Calculated properties

Hf2CN (space group R3m); r²SCAN+D3(BJ)-ATM (remark: doubtful: it includes the strain energy of another functional's geometry); formation energy: -1.15 eV/atom
Ta2VN3 (space group P-6m2); DFT-LDA (remark: doubtful: it includes the strain energy of another functional's geometry); formation energy: -1.52 eV/atom